Simulation summary

CuAl2 (I4/mcm), S at a vacancy of Al near Al on Cu's site
functional: RPBE
remark: not checked against measurements
formation energy relative to that of S on Cu's site: -0.40 eV